compound; space group; system; method; remark; result
gaseous MoCpH(CO)2; -; name: dicarbonyl(cyclopentadienyl)hydridomolybdenum; binary-encounter-Bethe (BEB) theory on G0W0 levels//ωB97X-D3(BJ); "not checked against measurements; a ground state's spin is unsure"; "k_ion (Maxwellian electrons, kBT = 2 eV) 1.5e-15 m³/s; k_ion (Maxwellian electrons, kBT = 3 eV) 8.3e-15 m³/s; k_ion (Maxwellian electrons, kBT = 5 eV) 4.2e-14 m³/s; k_ion (Maxwellian electrons, kBT = 10 eV) 1.9e-13 m³/s"
fluorinated monoclinic HfO2(-111), with 18.3 F per nm²; -; "reaction Hf(NH3)* + NH3(g) → Hf(NH3)2* at a top Hf atom (originally bonded to 6 F; already out on the surface, 6.3 Å from its lattice site), in a rebuilt form of the surface, 1.31 nm² cell"; rev-vdW-DF2//r2SCAN+rVV10; "not checked against measurements; the surface has many rebuilt forms, and lower ones may exist; the surface is metastable, as it has a lower form"; reaction energy of the ligand's uptake -1.48 eV
amorphous indium gallium zinc oxide with an atomic ratio of In:Ga:Zn = 1:2:1; -; "O atom (bonded to 1 In, 1 Ga and 1 Zn; 3.09 Å from the defect) at an O vacancy holding one H (charge -1; as H on metal; the missing O was bonded to 2 In, 1 Ga and 1 Zn; nearest metals Zn at 1.9 Å, In at 2.3 Å, In at 2.3 Å, Ga at 2.5 Å and In at 3.4 Å)"; DFT (r2SCAN); "not checked against measurements; a learned potential made the glass; it may ionize in a larger cell; metals trap two of the electrons, and in HSE06 such forms are almost never as stable as charge +1; without the cell's charged background, about 0.2 eV higher per unit of positive charge; with the core hole its sign may differ"; "initial-state ΔBE(O 1s) vs. the O mean in the defect-free film -0.35 eV; initial-state ΔBE(O 1s) vs. the same atom without the defect -0.08 eV"
CMo₂; Pbcn, orthorhombic; substitutional manganese impurity at the carbon site, rich limits set by the pure elements or spontaneous vacancies, ignoring other compounds; RPBE on r2SCAN geometries; not checked against measurements; "heat of solution of bulk manganese at the Mo-rich limit 3.75 eV; heat of solution of bulk manganese at the C-rich limit 4.29 eV"
amorphous Ga-Zn oxide (Ga:Zn = 1:5); -; "Zn atom (with a share of the trapped electrons; neighbours O at 1.87 and 2.02 Å; nearest metal Zn at 2.44 Å; 3.09 Å from the defect) at interstitial H (charge -1; as a hydroxyl; nearest metals Zn at 2.4 Å, Zn at 2.5 Å, Zn at 2.5 Å, Zn at 2.8 Å and Zn at 3.1 Å)"; HSE06 ΔSCF on r2SCAN geometries; "not checked against measurements; a learned potential made the glass; it may ionize in a larger cell; metals trap two of the electrons, and in HSE06 such forms are almost never as stable as charge +1; without the cell's charged background, about 0.2 eV higher per unit of positive charge"; zinc 2p core-level binding energy minus its mean value in the film without defects -0.56 eV
bare (0001) face of beta-Si₃N₄; -; reacted MgCp2 (split into C5H5Mg (on N and Si) and C5H5 (on Si)), coverage 0.67 per nm²; r2SCAN on r2SCAN+rVV10 geometries; "the surface is metastable, as it has a lower form; other products may be lower"; adsorbate-induced VL shift vs. the surface before adsorption -0.67 eV
interstitial Ge near the interface of HfO2/SiO2 on Si0.75Ge0.25(001) strained to Si; -; 1.4 Å into the amorphous SiO2 from interface 4, the lower (001) face of Si0.75Ge0.25 against SiO2, bonded to 3 O at charge +2, bonded to 1 H + 1 O + 2 Si at charge 0; DFT (r2SCAN); "one site in one model; one charge is only metastable; its depth differs with its charge; the same calculation in HSE06 missed its lab check"; defect transition level (+2/+1) above EV of Si₀.₇₅Ge₀.₂₅ -0.22 eV
Rh in place of one Mo atom 0.7 Å below the stepped Mo(321) surface; -; -; r2SCAN+rVV10 on rescaled rev-vdW-DF2 geometries; the same calculation in rev-vdW-DF2 missed its lab check on pure metals; "energy to replace one molybdenum atom with rhodium using the elemental solids as reservoirs -0.25 eV; energy change on moving the impurity to this site from an equivalent site 4.0 Å below the surface -0.78 eV"
solid Ru(C20H28) (C20H28 has SMILES CC(C)(C)C([c-]1cccc1)C([c-]1cccc1)C(C)(C)C); -; molecular crystal, space group P21212, 2 formula units per primitive cell, an ordered model of a disordered crystal; rev-vdW-DF2; "this method missed its lab check on differences between like compounds; melting and decomposition are ignored; this method overstates metal-organics' vapor pressures, on average over tenfold; this functional's sublimation energies depend on the pseudopotentials"; "decimal logarithm of the saturated vapour pressure in Pa at 25 °C -4.6; decimal logarithm of the saturated vapour pressure in Pa at 125 °C 0.5; decimal logarithm of the saturated vapour pressure in Pa at 175 °C 2.2; decimal logarithm of the saturated vapour pressure in Pa at 225 °C 3.6; sublimation temperature at 1 Torr vapor pressure 444 K"
the reaction Al(C2H5)2* + RuF5* → Al(C2H5)2F* + RuF4* on Al/Ru-terminated RuAl(110); -; -; RPBE//rev-vdW-DF2; "a lower minimum lies just before the saddle; no saddle was found on the path; further bonds break past the saddle; the top lies below the separated reactants or products"; energy of the highest point on the proposed path relative to the reactants adsorbed separately -0.13 eV
m-HfO₂(010) clad between W(110) electrode layers; -; "W atom (bonded to 1 O at 2.31 Å and 8 W at 2.67 to 3.33 Å; 2.7 Å from the defect's centre; 0.3 Å outside the electrode's outer plane) at Si on Hf's site (2.8 Å into the monoclinic HfO2(010) from the electrode's outer plane) in a stack"; LAK ΔSCF on r2SCAN geometries; "atoms' shifts narrowly missed their lab check; one small model of the interface; includes a wider rearrangement of the stack; atoms move off their sites"; W 4f binding energy shift with respect to the same atom without the defect 0.30 eV
α-GaN; -; aluminum interstitial, charge +1, no free-carrier scattering, 1e20 defects/cm³, averaged over directions; PBEsol (partly with r2SCAN force constants) + T-matrix and Boltzmann transport; "the same calculation in r2SCAN missed its lab check on dopants that give free carriers; the defect's scattering is probably a little low; rough, as an atom is too loosely held to be harmonic"; "κ_lat at room temperature with boundary scattering (L = 20 nm) 14.2 W/(m·K); κ_lat at room temperature with boundary scattering (L = 100 nm) 28.8 W/(m·K); κ_lat at room temperature with boundary scattering (L = 1000 nm) 49.1 W/(m·K)"
InAs(110) surface without adsorbates; -; "reaction Si2Cl6 → SiCl3* + SiCl3* (dissociative adsorption; SiCl3 = trichlorosilyl), 1.57 nm² cell"; RPBE//r2SCAN+rVV10; not checked against measurements; "energy of adsorption before reaction, with negative values for bound states 0.82 eV; energy of reaction, from isolated reactants to product 0.18 eV"
amorphous oxide of Ga and Zn in the atomic ratio 2:1; -; "O atom (bonded to 3 Ga; 3.45 Å from the defect) at an O vacancy holding one H (charge -1; as H on metal; the missing O was bonded to 2 Ga and 1 Zn; nearest metals Ga at 1.6 Å, Zn at 1.8 Å, Ga at 3.1 Å, Zn at 3.4 Å and Ga at 3.5 Å)"; DFT (r2SCAN); "not checked against measurements; a learned potential made the glass; metals trap two of the electrons; without the cell's charged background, about 0.2 eV higher per unit of positive charge; with the core hole its sign may differ"; "initial-state ΔBE(O 1s) vs. the O mean in the defect-free film 0.29 eV; initial-state ΔBE(O 1s) vs. the same atom without the defect -0.12 eV"
α-cristobalite SiO₂(101) surface with 4.9 single silanols/nm²; -; etch step (*O)3Si(CH3) + HCl(g) → (*O)3SiCl + CH4(g) (HCl replacing CH3), 1.63 nm² cell; rev-vdW-DF2//r2SCAN+rVV10; not checked against measurements; energy change on adsorption of the intact reactant (negative if bound) -0.44 eV
amorphous oxide of In and Ga in the atomic ratio 1:1; -; Ga atom (bonded to 4 O at 1.81 to 1.89 Å), defect-free, quenched sample 7; HSE06 on r2SCAN geometries; "such values missed their lab check; a learned potential made the glass"; C_Q (e²qQ/h) of ⁷¹Ga 18.5 MHz
m-HfO₂; -; pair made of a substitutional tin impurity at the hafnium site and a substitutional silicon impurity at the hafnium site, charge +1, spin 1/2, about C1 symmetry, nucleus: Hf with 7 O at 2.04 to 2.21 Å, 2.18 Å from the atom with the most spin; PBEsol on HSE06 geometries; -; spin density integrated over the atom's Voronoi cell -0.008 electrons
NbAl3; I4/mmm; Ti migration by the vacancy mechanism, on Al's site, paired with a vacancy of Al; optB86b-vdW on r2SCAN geometries; not checked against measurements; vacancy–solute binding energy, positive for attraction 0.20 eV
the aqueous cleavage of the Si-C bond of Si(OH)3-CH3 (a cluster model of a low-k organosilicate) by HF; -; 1 further explicit water, etchant at 1 mol/L, associative path; B3LYP-D4/C-PCM; this method missed its lab check; free energy difference at 25 °C between the two points that fix the ωB97M-V barrier (upper minus lower) 184.5 kJ mol⁻¹
the reaction Si3H8* → SiH3SiH2SiH2* + H* on Si-terminated C54-TiSi2(111) precovered with 10.3 CH3 per nm²; -; 1.36 nm² cell; harmonic transition-state theory on optB88-vdW//rev-vdW-DF2; "the same calculation in rev-vdW-DF2 missed its lab check on clean surfaces' barriers; the surface itself rearranges; it may split as it lands; the layer has a lower arrangement that the search missed; the layer rearranges into a lower form than its reference; may include a further rebuilding of the surface; the barrier may be too low, as DFT didn't follow the whole path"; "log10 kf(200 °C) in s⁻¹ -7.4; log10 kf(300 °C) in s⁻¹ -4.0; log10 kf(400 °C) in s⁻¹ -1.6"
(001)-oriented polar orthorhombic Hf₀.₅Zr₀.₅O₂ (space group Pca2_1) between short-circuited (110)-oriented tungsten electrodes; -; 8 cation planes thick, ordered alloy, bcc W strained to fit the film, abrupt single-domain model, polarization counted from cubic fluorite, with 1/2 H added for each outermost cation at its top interface, polarized toward the top interface; TASK on r2SCAN+rVV10 geometries; not checked against measurements; Ez in the film (+z along the out-of-plane polarization) 1.9 MV/cm
amorphous oxide of In and Zn in the atomic ratio 5:1; -; In atom (bonded to 5 O at 2.08 to 2.19 Å), defect-free, quenched sample 5; HSE06 on r2SCAN geometries; "such values missed their lab check, which had only other elements; a learned potential made the glass"; C_Q(¹¹⁵In) 183 MHz
amorphous oxide of In and Zn in the atomic ratio 1:2; -; "Zn atom (bonded to 4 O; to 5 O without the defect; 2.03 Å from the defect) at an O vacancy (charge +2; the missing O was bonded to 1 In and 3 Zn; nearest metals Zn at 2.0 Å, Zn at 2.1 Å, Zn at 2.5 Å, In at 2.8 Å and In at 2.9 Å)"; HSE06 on r2SCAN geometries; "such values missed their lab check; a learned potential made the glass; includes a lasting rearrangement of the glass"; ⁶⁷Zn quadrupole coupling constant (C_Q) -18.9 MHz
solid Sn(C12H20P)2 (C12H20P has SMILES CC(C)(C)c1ccc(C(C)(C)C)[p-]1); -; molecular crystal, space group P21/c, 8 formula units per primitive cell, an ordered model of a disordered crystal; r2SCAN+rVV10//rev-vdW-DF2; the same calculation in rev-vdW-DF2 missed its lab check on differences between like compounds; "electronic energy change on sublimation (no vibrational terms) 140.9 kJ mol⁻¹; Δ_subH at 298 K (approximated by static Δ_subE − 2RT) 135.9 kJ mol⁻¹"
gaseous i-C3F7; -; name: heptafluoroisopropyl radical; G0W0@ωB97X-D3(BJ)//ωB97X-D3(BJ); not checked against measurements; "vertical ionization energy from occupied level 13 (counted from the HOMO, degenerate levels as one) 23.2 eV; vertical ionization energy from occupied level 14 (counted from the HOMO, degenerate levels as one) 24.9 eV; vertical ionization energy from occupied level 15 (counted from the HOMO, degenerate levels as one) 26.7 eV; vertical ionization energy from occupied level 16 (counted from the HOMO, degenerate levels as one) 27.3 eV; vertical ionization energy from occupied level 17 (counted from the HOMO, degenerate levels as one) 39.0 eV; vertical ionization energy from occupied level 18 (counted from the HOMO, degenerate levels as one) 40.3 eV"
interstitial Y atom in amorphous SiOC with 9% C and no H; -; charge +1, Fermi level at mid-gap, mean over cells' lowest sites; DFT (r2SCAN); "not checked against measurements; the glass is a bond-switching model"; "solution energy with bulk yttrium as the reference state -1.63 eV; E_sol (ref. free Y atom) -5.74 eV"
P substituting for Si at the coincidence interface of C54 TiSi2(001) with Ti-terminated TiN(111); -; one solute atom per 1.38 nm², matched at 7:19 surface cells, rotated by 4.2°, TiN strained by -3.1% and -3.6%, with a the shortest axis and c the longest; DFT (r2SCAN); "this method missed its lab check; an idealized interface, with no sites tried inside the TiN; may not be fully relaxed; the host has moments that may be an artifact; the interface was relaxed in a higher electronic state; the conductor would break within itself first"; "solute-induced change in the work of separation per solute atom in the Rice-Wang model, solute on the TiSi₂ side after fracture (negative = embrittling) 0.05 eV; change in Griffith work of interfacial separation due to the solute, per unit area, solute on the TiSi₂ free surface after cleavage 0.01 J m-2"
amorphous Ga-Zn oxide (Ga:Zn = 5:1); -; Ga atom (bonded to 4 O at 1.83 to 1.90 Å) (the 3rd highest in coupling of 3 such), defect-free, quenched sample 7; DFT (r2SCAN); "such values missed their lab check; a learned potential made the glass"; "C_Q (e²qQ/h) of ⁷¹Ga -17.9 MHz; quadrupolar asymmetry 0.38"
one adsorbed silver atom at a step with a triangular microfacet (B type) on the (111) surface of rhodium; -; -; DFT-PBEsol; the same calculation in r2SCAN+rVV10 missed its lab check on barriers; "activation energy for adatom hopping on the upper terrace 0.095 eV; Ed for hopping along the lower side of the step edge 0.460 eV; hopping barrier for interlayer transport down the step, measured from the upper-edge site 0.495 eV; saddle-point energy for hopping down the step relative to the terrace-diffusion saddle point 0.425 eV; step-descent barrier by exchange, from the upper step edge 0.941 eV; Ehrlich-Schwoebel (ES) barrier, exchange mechanism, as descent saddle minus terrace saddle 0.871 eV"
gas-phase dissociation P(NH2)(OtBu)2⁻ (in loosely held pieces) → P(NH2)(OtBu)⁻ + OtBu; -; -; ωB97M-V//ωB97X-D3(BJ); "not checked against measurements; the ion is at best metastable"; ΔE of dissociation at 0 K 3.13 eV
gaseous RhF2(OH); -; name: difluoro(hydroxo)rhodium; binary-encounter-Bethe (BEB) theory on G0W0 levels//ωB97X-D3(BJ); not checked against measurements; "total electron-impact ionization cross section at 12 eV 0.0831 Å²; total electron-impact ionization cross section at 15 eV 0.675 Å²; total electron-impact ionization cross section at 20 eV 2.49 Å²; total electron-impact ionization cross section at 30 eV 5.39 Å²; total electron-impact ionization cross section at 50 eV 8.23 Å²; total electron-impact ionization cross section at 70 eV 9.30 Å²"
surface step NH₃* + Br* → NH₂* + HBr* on the Al-terminated (110) surface of D0_23 ZrAl₃; -; -; harmonic transition-state theory on rev-vdW-DF2; this method missed its lab check on barriers; "200 °C forward rate constant per site at unit coverages, log10(k/s⁻¹) -3.3; 300 °C forward rate constant per site at unit coverages, log10(k/s⁻¹) -0.7; 400 °C forward rate constant per site at unit coverages, log10(k/s⁻¹) 1.2; log10 of the reverse rate constant in s⁻¹ at 300 °C, per site at unit coverages 7.6"